Computed values

Within HSE06@PBE, Hf2GeSiO8 in Cmm2 (+3.6% shear strain between [001] and [100]) is found to have a computed E<sub>g</sub> (direct) of 4.676 eV.
Within WC, tetragonal SrCaTe<sub>2</sub> in P4/mmm is found to have a computed E<sub>g</sub> (direct) of 1.584 eV.
Within HSE06@PBE, ZrGe2SiO8 in C2 is found to have a computed E<sub>g</sub> (direct) of 6.171 eV.
An isolated sheet of InScSTe<sub>2</sub> (strained +1% along both in-plane axes) was studied in DFT (PBEsol), where its computed E<sub>g</sub> (direct) equals 1.198 eV.
Within LAK, rhombohedral GaAlAsSb in R3m (+1.5% strain along the [0001] axis, no transverse cell relaxation) is found to have a computed E<sub>g</sub> (direct) of 1.044 eV.
Within DFT (LDA), 2H-ZnS (biaxial ε<sub>∥</sub> = +2%, (0001) plane) is found to have a computed E<sub>g</sub> (direct) of 1.849 eV. When unstrained ZnS (2H, P63mc) is measured, the band gap is 3.91 eV (2 K, gap at Gamma).
monoclinic B<sub>4</sub>N<sub>3</sub>P in Cm (+1.5% (001) biaxial strain, out-of-plane dimension fixed) was studied in DFT (r2SCAN), where its computed E<sub>g</sub> (direct) equals 2.433 eV.
tetragonal K<sub>2</sub>Zn<sub>6</sub>O<sub>7</sub> in P4<sub>2</sub>/mnm (biaxial ε<sub>∥</sub> = -1.6%, (001) plane) was studied in DFT (r2SCAN), where its computed E<sub>g</sub> (direct) equals 1.425 eV.